DFT results

formula	space group	case	theory	remark	total magnetic moment per cell [μ_B]	largest local magnetic moment (spin contribution) [μ_B]
Al4 As4 B3 P3	R3m	V_P× (site 1 of 3), calculated in a cell of 56 atoms	PBEsol	doubtful: the moment doesn't fit the electron count, so bands are partly filled on this k-mesh	1.828	0.111